First-principles data

formula	symmetry	case	theory	relative total energy (I41md phase taken as zero) [meV per atom]
ZrTe	P63mc	-	DFT-r2SCAN	566.6
HfPtO4	Cmmm	started as P2/m	SevenNet-0+D3(BJ) (machine-learned potential)	9.71